DFT results

Within r²SCAN+rVV10, the reaction Ru(tmm)(CO)3 → RuC7H6O3* (in which the surface's O-H bond parts; Ru(tmm)(CO)3 = tricarbonyl(trimethylenemethane)ruthenium) on hydroxylated monoclinic HfO2(-111) surface with 2.3 terminal and 2.3 bridging OH groups per nm² (surface cell area 1.31 nm²) is found to have an interatomic distance across the newly formed C–O bond in the relaxed product of 1.33 Å.